Calculated properties

MgS8Y4Zn [F-43m] (+1.5% uniaxial strain along [111]) was studied in HSE06@PBE, where its computed band gap Eg equals 2.17 eV. Within GGA-PBE, baddeleyite (O2Zr) (+2% uniaxial strain along [001]) is found to have a computed band gap Eg of 3.72 eV. Measurements on unstrained O2Zr (monoclinic, P21/c) find a band gap of 5.83 eV (direct). Within r2SCAN0, Na2O3Ti [C2/c] (+1% uniaxial strain along [001], other dimensions held) is found to have a computed band gap Eg of 6.10 eV. Within DFT-LDA, AgAlSSe [R3m] (+3% biaxial strain in the (0001) plane) is found to have a computed band gap Eg of 0.00 eV. Within GGA-PBE, Al2CoCu [Cmmm] is found to have a computed band gap Eg of 0.00 eV. HfNbO4 [P-4m2] was studied in PW91, where its computed band gap Eg equals 0.00 eV. SnGe [P3m1] was studied in HSE03 (remark: doubtful: the step to a band edge, which was taken from another method's bands, may not hold here), where its computed band gap Eg equals 0.00 eV. In3AlN4 [Pm] (-1.5% biaxial strain in the (100) plane) was studied in optB88-vdW, where its computed band gap Eg equals 0.39 eV.